First-principles data

copper cadmium tin sulfide [Pmn21], elements: Cu and Sn | r²SCAN | minimum Cu/Sn site-exchange energy: 2.18 eV